First-principles data

r2SCAN+rVV10 run on monoclinic SiBCNH3Cl5 [#11] finished: electron occupation of the 3p subshell per silicon atom = 1.2, barycentre of the filled part of the Si 3p band referenced to the valence band edge Ev = -4.21 eV, electron occupation of the 2p subshell per boron atom = 1.4, barycentre of the filled part of the B 2p band referenced to the valence band edge Ev = -3.87 eV, electron occupation of the 2p subshell per carbon atom = 3.1, barycentre of the filled part of the C 2p band referenced to the valence band edge Ev = -3.97 eV
r²SCAN run on La2Rh2Al [Immm] finished: electron occupation of the 5d subshell per lanthanum atom = 2.1, centroid of the occupied La 5d PDOS (EF = 0) = -2.27 eV, electron occupation of the 4f subshell per lanthanum atom = 0.2, centroid of the occupied La 4f PDOS (EF = 0) = -1.83 eV, electron occupation of the 4d subshell per rhodium atom = 8.4, centroid of the occupied Rh 4d PDOS (EF = 0) = -2.44 eV
r2SCAN+rVV10 run on monoclinic Bi3InSe6 [#11] finished: electron occupation of the 4p subshell per selenium atom = 4.5, barycentre of the filled part of the Se 4p band referenced to the valence band edge Ev = -2.35 eV
r2SCAN+U run on monoclinic Tl2CrPu3O12 [#12] finished: electron occupation of the 6d subshell per plutonium atom = 1.6, barycentre of the filled part of the Pu 6d band referenced to the valence band edge Ev = -4.18 eV, electron occupation of the 5f subshell per plutonium atom = 4.8, barycentre of the filled part of the Pu 5f band referenced to the valence band edge Ev = -2.20 eV, electron occupation of the 2p subshell per oxygen atom = 4.5, barycentre of the filled part of the O 2p band referenced to the valence band edge Ev = -3.05 eV
r2SCAN+U run on Ba3NpO6 [C2/m] finished: electron occupation of the 5p subshell per barium atom = 5.9, barycentre of the filled part of the Ba 5p band referenced to the valence band edge Ev = -10.83 eV, electron occupation of the 6d subshell per neptunium atom = 1.8, barycentre of the filled part of the Np 6d band referenced to the valence band edge Ev = -2.76 eV, electron occupation of the 5f subshell per neptunium atom = 3.6, barycentre of the filled part of the Np 5f band referenced to the valence band edge Ev = -1.16 eV
r2SCAN+rVV10 run on triclinic C6H5NO5S [#2] finished: electron occupation of the 2p subshell per nitrogen atom = 3.5, barycentre of the filled part of the N 2p band referenced to the valence band edge Ev = -6.62 eV, electron occupation of the 3p subshell per sulfur atom = 1.5, barycentre of the filled part of the S 3p band referenced to the valence band edge Ev = -6.42 eV
r²SCAN run on trigonal Sc3PS2 [#164] finished: electron occupation of the 3d subshell per scandium atom = 1.9, centroid of the occupied Sc 3d PDOS (EF = 0) = -3.60 eV, electron occupation of the 3p subshell per phosphorus atom = 4.1, centroid of the occupied P 3p PDOS (EF = 0) = -3.57 eV, electron occupation of the 3p subshell per sulfur atom = 4.8, centroid of the occupied S 3p PDOS (EF = 0) = -5.51 eV
r²SCAN run on cubic Zr6Ni16Ga7 [#225] finished: electron occupation of the 4d subshell per zirconium atom = 3.0, centroid of the occupied Zr 4d PDOS (EF = 0) = -2.31 eV, electron occupation of the 3d subshell per nickel atom = 8.8, centroid of the occupied Ni 3d PDOS (EF = 0) = -2.07 eV, electron occupation of the 4s subshell per gallium atom = 1.2, centroid of the occupied Ga 4s PDOS (EF = 0) = -7.65 eV
r²SCAN run on orthorhombic Pt6Cu5Sn [#71] finished: electron occupation of the 5p subshell per tin atom = 2.7, centroid of the occupied Sn 5p PDOS (EF = 0) = -5.02 eV
r²SCAN run on Sc3Au5 [P-62m] finished: electron occupation of the 3d subshell per scandium atom = 1.9, centroid of the occupied Sc 3d PDOS (EF = 0) = -2.68 eV, electron occupation of the 5d subshell per gold atom = 9.6, centroid of the occupied Au 5d PDOS (EF = 0) = -5.15 eV
r²SCAN run on monoclinic Fe3PdSb8 [#10] finished: electron occupation of the 3d subshell per iron atom = 7.0, centroid of the occupied Fe 3d PDOS (EF = 0) = -1.98 eV, electron occupation of the 4d subshell per palladium atom = 9.2, centroid of the occupied Pd 4d PDOS (EF = 0) = -3.97 eV, electron occupation of the 5s subshell per antimony atom = 1.7, centroid of the occupied Sb 5s PDOS (EF = 0) = -9.46 eV
r²SCAN run on cubic Ca7Y [#225] finished: electron occupation of the 4d subshell per yttrium atom = 2.3, centroid of the occupied Y 4d PDOS (EF = 0) = -0.63 eV
r²SCAN run on Sr2CeRhO6 [P21/c] finished: electron occupation of the 2p subshell per oxygen atom = 4.9, barycentre of the filled part of the O 2p band referenced to the valence band edge Ev = -3.07 eV
r²SCAN run on orthorhombic W2O3(PO4)2 [#62] finished: electron occupation of the 5d subshell per tungsten atom = 3.1, barycentre of the filled part of the W 5d band referenced to the valence band edge Ev = -4.14 eV, electron occupation of the 3p subshell per phosphorus atom = 1.0, barycentre of the filled part of the P 3p band referenced to the valence band edge Ev = -5.27 eV, electron occupation of the 2p subshell per oxygen atom = 4.9, barycentre of the filled part of the O 2p band referenced to the valence band edge Ev = -2.71 eV
r²SCAN run on Rh6ZnIn5 [Cmmm] finished: electron occupation of the 5p subshell per indium atom = 2.0, centroid of the occupied In 5p PDOS (EF = 0) = -4.25 eV
r²SCAN run on FeRh5Al4 [P4/mmm] finished: electron occupation of the 3d subshell per iron atom = 6.4, centroid of the occupied Fe 3d PDOS (EF = 0) = -4.05 eV, electron occupation of the 4d subshell per rhodium atom = 8.5, centroid of the occupied Rh 4d PDOS (EF = 0) = -3.47 eV, electron occupation of the 3p subshell per aluminum atom = 2.1, centroid of the occupied Al 3p PDOS (EF = 0) = -4.75 eV